Formula, Symmetry, Theory, Remark, Result
WMoF6, R-3, r²SCAN+U, -, max. phonon frequency 629 cm⁻¹; highest LO phonon frequency at Γ 625 cm⁻¹; phonon band centre 278 cm⁻¹; Debye temperature from the mean lattice vibrational frequency 533 K; max. phononic bandgap width 98 cm⁻¹; energy of zero-point lattice vibrations 51.7 meV/atom
Sr2GaTaO6 (strontium gallium tantalate), #87, r2SCAN meta-GGA, -, max. phonon frequency 854 cm⁻¹; phonon band centre 320 cm⁻¹; Debye temperature from the mean lattice vibrational frequency 614 K; max. phononic bandgap width 102 cm⁻¹; energy of zero-point lattice vibrations 59.5 meV/atom; gravimetric heat capacity at constant volume (298 K) 0.382 J g⁻¹ K⁻¹
Rb2MnH5, #123, r2SCAN meta-GGA, -, max. phonon frequency 1539 cm⁻¹; phonon band centre 573 cm⁻¹; Debye temperature from the mean lattice vibrational frequency 1100 K; max. phononic bandgap width 404 cm⁻¹; energy of zero-point lattice vibrations 106.7 meV/atom; gravimetric heat capacity at constant volume (298 K) 0.510 J g⁻¹ K⁻¹
SrHfTe3, C2/m, r²SCAN+rVV10, -, max. phonon frequency 181 cm⁻¹; highest LO phonon frequency at Γ 181 cm⁻¹; phonon band centre 102 cm⁻¹; Debye temperature from the mean lattice vibrational frequency 195 K; max. phononic bandgap width 0 cm⁻¹; energy of zero-point lattice vibrations 18.9 meV/atom
monoclinic lithium stannate, -, r2SCAN meta-GGA, -, max. phonon frequency 682 cm⁻¹; highest LO phonon frequency at Γ 682 cm⁻¹; phonon band centre 349 cm⁻¹; Debye temperature from the mean lattice vibrational frequency 669 K; max. phononic bandgap width 0 cm⁻¹; energy of zero-point lattice vibrations 64.9 meV/atom
CsBa2Cr2F11, #139, r²SCAN+U, -, max. phonon frequency 645 cm⁻¹; highest LO phonon frequency at Γ 645 cm⁻¹; phonon band centre 253 cm⁻¹; Debye temperature from the mean lattice vibrational frequency 485 K; max. phononic bandgap width 82 cm⁻¹; energy of zero-point lattice vibrations 47.1 meV/atom
AgCuCdSiSe4, #82, r2SCAN meta-GGA, -, max. phonon frequency 414 cm⁻¹; highest LO phonon frequency at Γ 414 cm⁻¹; phonon band centre 155 cm⁻¹; Debye temperature from the mean lattice vibrational frequency 298 K; max. phononic bandgap width 159 cm⁻¹; energy of zero-point lattice vibrations 28.9 meV/atom
BaVN3, #63, r2SCAN meta-GGA, "has imaginary modes; may be too low, without LO-TO splitting", max. phonon frequency 1182 cm⁻¹
Ca6Se5S, #12, r²SCAN+rVV10, -, max. phonon frequency 288 cm⁻¹; highest LO phonon frequency at Γ 288 cm⁻¹; phonon band centre 163 cm⁻¹; Debye temperature from the mean lattice vibrational frequency 312 K; max. phononic bandgap width 0 cm⁻¹; energy of zero-point lattice vibrations 30.2 meV/atom
MnCoSb, #225, r2SCAN meta-GGA, -, max. phonon frequency 287 cm⁻¹; phonon band centre 177 cm⁻¹; Debye temperature from the mean lattice vibrational frequency 340 K; max. phononic bandgap width 10 cm⁻¹; energy of zero-point lattice vibrations 33.0 meV/atom; gravimetric heat capacity at constant volume (298 K) 0.297 J g⁻¹ K⁻¹
Ag3FeF7, #65, r²SCAN+U, "has imaginary modes; may be too low, without LO-TO splitting", max. phonon frequency 578 cm⁻¹
NaYRuH6, #216, r2SCAN meta-GGA, -, max. phonon frequency 1894 cm⁻¹; phonon band centre 788 cm⁻¹; Debye temperature from the mean lattice vibrational frequency 1511 K; max. phononic bandgap width 674 cm⁻¹; energy of zero-point lattice vibrations 146.5 meV/atom; gravimetric heat capacity at constant volume (298 K) 0.493 J g⁻¹ K⁻¹
Ba2Ca2BiPO, #107, r²SCAN+rVV10, -, max. phonon frequency 380 cm⁻¹; highest LO phonon frequency at Γ 355 cm⁻¹; phonon band centre 156 cm⁻¹; Debye temperature from the mean lattice vibrational frequency 299 K; max. phononic bandgap width 0 cm⁻¹; energy of zero-point lattice vibrations 29.0 meV/atom
Sr4FePtO8, #65, r²SCAN+U, "may be too low, without LO-TO splitting", max. phonon frequency 658 cm⁻¹
BaIr2O6, #162, r2SCAN meta-GGA, "may be too low, without LO-TO splitting", max. phonon frequency 681 cm⁻¹
CrSeS, #186, r²SCAN+rVV10, -, max. phonon frequency 414 cm⁻¹; phonon band centre 232 cm⁻¹; Debye temperature from the mean lattice vibrational frequency 444 K; max. phononic bandgap width 58 cm⁻¹; energy of zero-point lattice vibrations 43.1 meV/atom; gravimetric heat capacity at constant volume (298 K) 0.408 J g⁻¹ K⁻¹
Y2V2O7, P-1, r²SCAN+U, -, max. phonon frequency 873 cm⁻¹; highest LO phonon frequency at Γ 871 cm⁻¹; phonon band centre 362 cm⁻¹; Debye temperature from the mean lattice vibrational frequency 695 K; max. phononic bandgap width 0 cm⁻¹; energy of zero-point lattice vibrations 67.3 meV/atom
tetragonal neodymium vanadate, -, r2SCAN meta-GGA, -, max. phonon frequency 956 cm⁻¹; highest LO phonon frequency at Γ 955 cm⁻¹; phonon band centre 379 cm⁻¹; Debye temperature from the mean lattice vibrational frequency 727 K; max. phononic bandgap width 265 cm⁻¹; energy of zero-point lattice vibrations 70.4 meV/atom
LaMn7O12, C2/m, r²SCAN+U, "has imaginary modes; may be too low, without LO-TO splitting", max. phonon frequency 581 cm⁻¹
K6CoSe4, #186, r²SCAN+rVV10, -, max. phonon frequency 215 cm⁻¹; highest LO phonon frequency at Γ 215 cm⁻¹; phonon band centre 117 cm⁻¹; Debye temperature from the mean lattice vibrational frequency 225 K; max. phononic bandgap width 11 cm⁻¹; energy of zero-point lattice vibrations 21.8 meV/atom
Na2Cu3Ge4O12, #2, r2SCAN meta-GGA, -, max. phonon frequency 905 cm⁻¹; highest LO phonon frequency at Γ 905 cm⁻¹; phonon band centre 371 cm⁻¹; Debye temperature from the mean lattice vibrational frequency 713 K; max. phononic bandgap width 166 cm⁻¹; energy of zero-point lattice vibrations 69.1 meV/atom
MgNiO2, #141, r²SCAN+U, -, max. phonon frequency 646 cm⁻¹; highest LO phonon frequency at Γ 646 cm⁻¹; phonon band centre 364 cm⁻¹; Debye temperature from the mean lattice vibrational frequency 699 K; max. phononic bandgap width 0 cm⁻¹; energy of zero-point lattice vibrations 67.7 meV/atom
MnTa2O6 (manganese tantalate), #136, r²SCAN+U, -, max. phonon frequency 882 cm⁻¹; phonon band centre 356 cm⁻¹; Debye temperature from the mean lattice vibrational frequency 683 K; max. phononic bandgap width 29 cm⁻¹; energy of zero-point lattice vibrations 66.2 meV/atom; gravimetric heat capacity at constant volume (298 K) 0.335 J g⁻¹ K⁻¹
MgPd2Sn, #225, r2SCAN meta-GGA, -, max. phonon frequency 256 cm⁻¹; phonon band centre 135 cm⁻¹; Debye temperature from the mean lattice vibrational frequency 260 K; max. phononic bandgap width 83 cm⁻¹; energy of zero-point lattice vibrations 25.2 meV/atom; gravimetric heat capacity at constant volume (298 K) 0.268 J g⁻¹ K⁻¹
In2TiO5 (indium titanate), #63, r2SCAN meta-GGA, -, max. phonon frequency 823 cm⁻¹; highest LO phonon frequency at Γ 823 cm⁻¹; phonon band centre 345 cm⁻¹; Debye temperature from the mean lattice vibrational frequency 662 K; max. phononic bandgap width 30 cm⁻¹; energy of zero-point lattice vibrations 64.2 meV/atom
TaMnIrAl, F-43m, r2SCAN meta-GGA, -, max. phonon frequency 369 cm⁻¹; highest LO phonon frequency at Γ 362 cm⁻¹; phonon band centre 219 cm⁻¹; Debye temperature from the mean lattice vibrational frequency 419 K; max. phononic bandgap width 38 cm⁻¹; energy of zero-point lattice vibrations 40.6 meV/atom
CrO3 (chromium trioxide), #15, r²SCAN+rVV10, -, max. phonon frequency 1119 cm⁻¹; highest LO phonon frequency at Γ 1118 cm⁻¹
YInSe2, #166, r²SCAN+rVV10, -, max. phonon frequency 230 cm⁻¹; highest LO phonon frequency at Γ 230 cm⁻¹; phonon band centre 110 cm⁻¹; Debye temperature from the mean lattice vibrational frequency 211 K; max. phononic bandgap width 6 cm⁻¹; energy of zero-point lattice vibrations 20.5 meV/atom
MnRuSe2, #115, r²SCAN+rVV10, -, max. phonon frequency 289 cm⁻¹; phonon band centre 172 cm⁻¹; Debye temperature from the mean lattice vibrational frequency 329 K; max. phononic bandgap width 28 cm⁻¹; energy of zero-point lattice vibrations 31.9 meV/atom; gravimetric heat capacity at constant volume (298 K) 0.297 J g⁻¹ K⁻¹
Ti6CN, P-31c, r2SCAN meta-GGA, -, max. phonon frequency 607 cm⁻¹; phonon band centre 305 cm⁻¹; Debye temperature from the mean lattice vibrational frequency 585 K; max. phononic bandgap width 156 cm⁻¹; energy of zero-point lattice vibrations 56.7 meV/atom; gravimetric heat capacity at constant volume (298 K) 0.521 J g⁻¹ K⁻¹
NaErO2, #166, r2SCAN meta-GGA, -, max. phonon frequency 563 cm⁻¹; highest LO phonon frequency at Γ 563 cm⁻¹; phonon band centre 280 cm⁻¹; Debye temperature from the mean lattice vibrational frequency 537 K; max. phononic bandgap width 0 cm⁻¹; energy of zero-point lattice vibrations 52.1 meV/atom
LaOBr (lanthanum oxybromide), #129, r2SCAN meta-GGA, -, max. phonon frequency 528 cm⁻¹; highest LO phonon frequency at Γ 528 cm⁻¹; phonon band centre 200 cm⁻¹; Debye temperature from the mean lattice vibrational frequency 384 K; max. phononic bandgap width 65 cm⁻¹; energy of zero-point lattice vibrations 37.2 meV/atom